Compound & Space group & Case & Theory & Remark & Formation energy [eV] \\
\hline
tetragonal Zr₄NbN₄ & I4/m & neutral Zr self-interstitial (Zrᵢ), 36-atom supercell, referenced to the pure elements & r²SCAN+rVV10 & doubtful: it includes the strain energy of another functional's geometry & 8.3 \\